DFT results

| formula | space group | case | method | remark | result |
|---|---|---|---|---|---|
| cubic Ba2BiTaO6 | Fm-3m | +1.5% uniaxial strain along [001] | PET-MAD-S 1.6+D3(BJ) (machine-learned potential) | - | lowest Γ-point phonon frequency excluding acoustic modes (imaginary reported as negative) -148.3 cm^-1 |
| Cr4S3OBr4 | - | nanosheet, in-plane strain: +2%, biaxial | GGA-PBEsol | - | net magnetic moment μ 1.00 Bohr magnetons per atom |
| In8TeSSe6 | Cm, monoclinic | (100) plane strained biaxially by +0.8% | PET-MAD-S 1.6+D3(BJ) (machine-learned potential) | - | V/N 29.9 Å³ per atom |
| Pd3AlPb2Cl2 | Imm2 | - | DFT-LDA | doubtful: it includes the strain energy of another functional's geometry | ΔEf -0.36 eV atom⁻¹ |
| NiInSn | Cm | - | DFT-LDA | - | V/N 18.7 Å³ per atom |
| Ni3Sn3Si | Cm, monoclinic | - | PET-OMat-S (machine-learned potential) | - | ΔEf -0.21 eV atom⁻¹ |
| InGa3Te4 | P3m1 | -2% uniaxial strain along [1-100] | PBE+D3(BJ) | - | a-axis lattice constant 4.082 Å; lattice parameter c 16.87 Å; ρ_calc 5.620 g/cc; average distance from each atom to its closest neighbor 2.620 Å; shortest center-to-vertex distance in the In coordination polyhedron 2.612 Å; distance from indium to the furthest atom in its first coordination sphere 2.815 Å |
| Ga3AlAsP2Sb | Amm2 | - | GGA-PBEsol | - | energy difference ΔE with respect to the Pmm2 ordered configuration -9.920 meV atom⁻¹ |